1. HfO2 [Pca21], Ti on Hf's site, charge +1, spin 1/2, about C1 symmetry, nucleus: Hf with 7 O at 2.09 to 2.23 Å, 2.13 Å from the atom with the most spin: DD-PBE0 on HSE06 geometries (remark: a lower, rearranged state exists; the electron may be partly the host's own) site spin magnetisation (Voronoi-cell integration) -0.007 electrons